hydroxylated monoclinic ZrO2(-111), with 4.5 bridging OH per nm², carrying the product of O-H* + Mo(NMe2)4 → O-Mo(NMe2)3* + HNMe2, reaction Mo(NMe2)3* + H2 → MoH(NMe2)2* + HNMe2 (with further changes of bonds), cell footprint 1.33 nm² by ωB97M-V//r²SCAN+rVV10 (remark: not checked against measurements; a structure isn't fully relaxed; other bonds change too; the precursor's own reaction is doubtful) → desorption energy of the gaseous product 0.89 eV
bare noncrystalline Al2O3, reaction Ru(tmm)(CO)3 → Ru(tmm)(CO)2* + CO (Ru(tmm)(CO)3 = tricarbonyl(trimethylenemethane)ruthenium), cell footprint 1.11 nm² by rev-vdW-DF2//r²SCAN+rVV10 (remark: this method missed its lab check on desorption; one patch of a glass that a learned potential made) → desorption energy of the gaseous product 0.18 eV